- gamma-CuMoO4 (P-1), Cr_{Cu} (site 2 of 3), on 1 of 6 sublattice sites: r2SCAN+rVV10 (remark: doubtful: it includes the strain energy of another functional's geometry) substitutional energy -3.95 eV
- Mg3IrCu2 (P-3m1), Fe substituting for Cu (site 3 of 3), 1 in 12: GGA-PBEsol substitutional energy 1.11 eV